[DFT-PBEsol] Ag1 Ni3 (I4/mmm): E_form = 0.23 eV per atom
[PET-OMAD-S (machine-learned potential)] Ag2 Au1 Cd1 Sc4 (R-3m): c44 = 26.83 GPa, Poisson's ratio (Voigt–Reuss–Hill average) = 0.336, isotropic aggregate V_P = 4.188 km/s, polycrystalline shear wave velocity = 2.082 km/s, Debye characteristic temperature from elastic data = 257.9 K
[hybrid DFT (HSE06)] Al2 Mn1 O6 Ti1 (R3), +0.5% biaxial strain in the (0001) plane (remark: not the ground state): magnetization M = 0.50 μB per atom
[DFT (r2SCAN)] Co1 Ni1 Pd2 (P-6m2): Debye characteristic temperature from elastic data = 355.6 K